{"compound": "NbPdSi", "space_group": "No. 62", "system": "-1% uniaxial strain along [100]", "method": "HSE06", "calculated E_gap [eV]": 0.00}
{"compound": "AlFS", "space_group": "No. 11", "method": "r2SCAN+D3(BJ)", "average volume per atom [Å^3/atom]": 18.7}
{"compound": "Pb₂SSn₄Te₅", "space_group": "No. 156", "system": "-3% uniaxial strain along [11-20]", "method": "HSE06", "lattice parameter along the a axis [Å]": 4.525, "c [Å]": 22.11, "theoretical density [g cm⁻³]": 6.816, "mean NN distance [Å]": 2.995, "shortest center-to-vertex distance in the S coordination polyhedron [Å]": 2.761, "longest S bond length in the first coordination shell [Å]": 3.332}
{"compound": "Cr₃FeS₄", "space_group": "No. 121", "method": "TM", "remark": "doubtful: it includes the strain energy of another functional's geometry", "formation energy per atom [eV/atom]": -0.24}